Simulation summary

According to r²SCAN, PbTl$_2$Fr$_2$ (C2/c) has a lead 6p occupation number per atom of 2.8 and an occupied Pb 6p band center relative to the Fermi level of -1.52 eV. At the r²SCAN+U level, Np$_3$AgTl$_4$O$_{12}$ (Im$\bar{3}$m) shows a thallium 6s occupation number per atom of 1.8, an occupied Tl 6s band center relative to the Fermi level of -2.59 eV, a thallium 6p occupation number per atom of 0.5, an occupied Tl 6p band center relative to the Fermi level of -3.01 eV, a silver 4d occupation number per atom of 9.6 and an occupied Ag 4d band center relative to the Fermi level of -2.37 eV. At the r²SCAN+rVV10 level, HgBaSiSe$_4$ (Ama2) shows a barium 5p occupation number per atom of 6.0, an occupied Ba 5p band centre relative to the VBM of -12.40 eV, a mercury 5d occupation number per atom of 10, an occupied Hg 5d band centre relative to the VBM of -6.37 eV, a silicon 3p occupation number per atom of 2.3 and a selenium 4p occupation number per atom of 4.8. According to r²SCAN, NiHfB$_3$ (Cmcm) has a hafnium 5d occupation number per atom of 3.1, an occupied Hf 5d band center relative to the Fermi level of -4.41 eV, a nickel 3d occupation number per atom of 8.7, an occupied Ni 3d band center relative to the Fermi level of -2.69 eV, a boron 2p occupation number per atom of 2.6 and an occupied B 2p band center relative to the Fermi level of -5.11 eV. At the r²SCAN+U level, RbK2PuI6 (R3) shows a rubidium 4p occupation number per atom of 6.0, an occupied Rb 4p band centre relative to the VBM of -10.01 eV, a potassium 3p occupation number per atom of 6.0, an occupied K 3p band centre relative to the VBM of -12.85 eV, a plutonium 6d occupation number per atom of 2.0 and a plutonium 5f occupation number per atom of 5.3. According to r²SCAN, Na2NbF7 (C2/c) has a niobium 4d occupation number per atom of 2.1, an occupied Nb 4d band centre relative to the VBM of -3.42 eV, a fluorine 2p occupation number per atom of 5.6 and an occupied F 2p band centre relative to the VBM of -1.60 eV. According to r²SCAN, AlGa$_2$La$_5$ (I4/mcm) has a lanthanum 5d occupation number per atom of 2.1, an occupied La 5d band center relative to the Fermi level of -1.32 eV, a lanthanum 4f occupation number per atom of 0.1, an occupied La 4f band center relative to the Fermi level of -0.83 eV, a gallium 4s occupation number per atom of 1.1 and an occupied Ga 4s band center relative to the Fermi level of -5.89 eV. According to r²SCAN, HfGeSi (Cmcm) has a hafnium 5d occupation number per atom of 3.3, an occupied Hf 5d band center relative to the Fermi level of -3.40 eV, a germanium 4s occupation number per atom of 1.3, an occupied Ge 4s band center relative to the Fermi level of -9.59 eV, a germanium 4p occupation number per atom of 2.7 and an occupied Ge 4p band center relative to the Fermi level of -4.24 eV. According to r²SCAN, ordered Mn$_2$Ge$_{0.5}$Si$_{0.5}$C (P$\bar{6}$m2) has a silicon 3p occupation number per atom of 2.9, an occupied Si 3p band center relative to the Fermi level of -4.38 eV, a carbon 2p occupation number per atom of 3.4 and an occupied C 2p band center relative to the Fermi level of -5.35 eV. At the r²SCAN level, PaRb$_2$Te$_3$O$_{12}$ (R$\bar{3}$m) shows a rubidium 4p occupation number per atom of 6.0, an occupied Rb 4p band center relative to the Fermi level of -11.52 eV, a protactinium 6d occupation number per atom of 1.6, an occupied Pa 6d band center relative to the Fermi level of -5.50 eV, a protactinium 5f occupation number per atom of 1.5 and an occupied Pa 5f band center relative to the Fermi level of -4.10 eV. At the r²SCAN level, Ga$_3$CoLa$_3$ (C2/m) shows a gallium 4s occupation number per atom of 1.2, an occupied Ga 4s band center relative to the Fermi level of -6.14 eV, a gallium 4p occupation number per atom of 2.2 and an occupied Ga 4p band center relative to the Fermi level of -1.78 eV. At the r²SCAN+U level, PdMn$_2$Cs$_4$F$_{12}$ (I4$_1$/amd) shows a cesium 5p occupation number per atom of 6.0, an occupied Cs 5p band centre relative to the VBM of -6.37 eV, a manganese 3d occupation number per atom of 4.8, an occupied Mn 3d band centre relative to the VBM of -3.76 eV, a palladium 4d occupation number per atom of 8.4 and an occupied Pd 4d band centre relative to the VBM of -1.10 eV.